Crystal & Space group & System & Method & Volume [Å³ per atom] \\
\hline
Sn$_{2}$HfGeSi$_{2}$N$_{8}$ & Cm, #8 & -1.6% [001] uniaxial strain & SevenNet-0+D3(BJ) (machine-learned potential) & 11.0 \\